Computed values

Compound	Symmetry	Theory	Result
K2UI4Br2	C2/m	HSE06	maximum magnitude of the atomic-sphere moment μ(U) 1.95 Bohr magnetons
Sc9C2Bi3	P-3m1	r2SCAN	V<sub>zz</sub> at the C nucleus -0.03 ×10²¹ V/m²